formula & space group & case & theory & remark & result \\
\hline
baddeleyite-type HfO2 & - & interstitial rhodium atom (Rh(i)), charge +3, atom: Hf with 7 O at 2.03 to 2.29 Å and 1 Rh at 2.59 Å, 2.6 Å from the defect & r2SCAN ΔSCF & such values missed their lab check, which had only other elements; the frozen core may make Hf's shifts 10 to 20% too large & ΔEB(Hf 4f) relative to the perfect crystal 0.51 eV; Hf 4f initial-state CLS vs. defect-free bulk 0.60 eV; screening contribution to the Hf 4f binding-energy shift with respect to the pristine crystal -0.09 eV \\
monoclinic HfO2(001) on amorphous SiO2 & - & Hf atom (bonded to 6 O at 1.94 to 2.20 Å; 2.1 Å from the defect's centre; 1.2 Å into the monoclinic HfO2 from the interface) at an O vacancy with added 2 H (charge +4; 1.6 Å into the monoclinic HfO2 from the interface) in a stack & HSE06 ΔSCF & atoms' shifts narrowly missed their lab check; one small model of the interface; the passivant doesn't stay bonded at the defect; the frozen core made Hf's shifts 21% too large in test molecules & shift in the hafnium 4f binding energy from its average in the interior of the monoclinic HfO2 in the structure without the defect 2.44 eV \\
amorphous HfO2 film with TiN(001) top and bottom electrodes and 5.2 × 10¹⁴ cm⁻² of extra oxygen & - & Hf atom (bonded to 6 O at 1.98 to 2.21 Å; 2.1 Å from the defect's centre; 5.4 Å into the amorphous HfO2 from the electrode's outer plane) at an O vacancy (4.2 Å into the amorphous HfO2 from the electrode's outer plane) in a stack & PBEsol ΔSCF on r2SCAN geometries & atoms' shifts narrowly missed their lab check; one small model of the interface; the stack has a lower, rebuilt form; includes a wider rearrangement of the stack; the shift's zero is unsure by a few tenths of an eV; the frozen core made Hf's shifts 21% too large in test molecules & Hf 4f binding energy shift with respect to the average in defect-free amorphous HfO2 at 3–5.5 Å from the metal -0.12 eV; initial-state term of ΔEB(Hf 4f) relative to the mean EB at 3–5.5 Å from the metal in defect-free amorphous HfO2 -0.21 eV; Hf 4f ΔBE, final-state part (ref. mean line 3–5.5 Å from the metal in defect-free a-HfO2) 0.09 eV \\
ordered Hf0.5Zr0.5O2 & Pc, No. 7 & lanthanum at the hafnium position (LaHf), polar orthorhombic phase, Hf and Zr in alternate (001) planes, charge -1, atom: Hf with 7 O at 1.98 to 2.28 Å, 3.8 Å from the defect & r2SCAN ΔSCF & such values missed their lab check, which had only other elements; the frozen core may make Hf's shifts 10 to 20% too large & ΔEB(Hf 4f) relative to the perfect crystal -0.26 eV; Hf 4f initial-state CLS vs. defect-free bulk -0.25 eV; screening contribution to the Hf 4f binding-energy shift with respect to the pristine crystal -0.01 eV \\
amorphous HfO2/amorphous Al2O3 heterostructure & - & Hf atom (bonded to 5 O at 1.91 to 2.13 Å; 2.5 Å from the defect's centre; 0.5 Å into the amorphous HfO2 from the interface) at an O vacancy (charge +2; 1.9 Å into the amorphous Al2O3 from the interface) in a stack & PBEsol ΔSCF on HSE06 geometries & atoms' shifts narrowly missed their lab check; one small model of the interface; includes a wider rearrangement of the stack; the frozen core made Hf's shifts 21% too large in test molecules & ΔEB(Hf 4f) referenced to the average line position inside the a-HfO2 layer without the defect 0.51 eV; initial-state contribution to the Hf 4f core-level shift relative to the mean line position inside defect-free amorphous HfO2 0.31 eV; screening contribution to the Hf 4f binding-energy shift with respect to the average inside the a-HfO2 without the defect 0.20 eV \\